{"formula": "ordered Hf0.5Zr0.5O2", "sg": "Pc", "case": "oxygen–zirconium divacancy (VO–VZr), polar orthorhombic phase, Hf and Zr in alternate (001) planes, charge -3, spin 1/2, on the O site with 1 Hf and 2 Zr at a mean 2.11 Å, about C1 symmetry, nucleus: Zr with 6 O at 2.00 to 2.28 Å, with the most spin", "xc": "PBEsol on HSE06 geometries", "remark": "the isotropic part is numerically unsure by about 3 MHz; the isotropic part lacks core polarization", "isotropic hyperfine parameter a for zirconium-91 [MHz]": -77.4}
{"formula": "a-InGaZnO (In:Ga:Zn = 4:2:3)", "case": "In atom (with a share of the trapped electrons; neighbours O at 2.13, 2.14, 2.14 and 2.32 Å; nearest metal Ga at 2.61 Å; 4.18 Å from the defect) at interstitial H (charge -1; as a hydroxyl; nearest metals Zn at 2.3 Å, Ga at 2.3 Å, Zn at 2.6 Å, Zn at 2.7 Å and In at 2.7 Å)", "xc": "DFT-r2SCAN", "remark": "such values missed their lab check, which had only other elements; a learned potential made the glass; metals trap two of the electrons, and in HSE06 such forms are almost never as stable as charge +1", "¹¹⁵In C_Q [MHz]": -258, "ηQ": 0.25}